Simulation summary

formula & space group & method & colour CIELAB (L*) & colour CIELAB (a*) & colour CIELAB (b*) & colour CIELAB (C*) \\
\hline
SrMg$_4$AgZn$_2$ & R$\bar{3}$m & r²SCAN & 89 & 1 & 1 & 1 \\